r2SCAN predicts that BaSrTaNbO6 [F-43m, no. 216] (remark: doubtful: the cell and its end members may not have kept one structure) has an energy of mixing from Ba2TaNbO6 and Sr2TaNbO6 in the Fm-3m structure of 3.862 meV/atom.